DFT results

* ordered In0.25Al0.75N (P3m1): PBE lattice constant a 3.230 Å, lattice constant c 10.54 Å
* ordered PbGeTe0.5Se1.5 (Cm): PBE mean electron mass 0.29 electron masses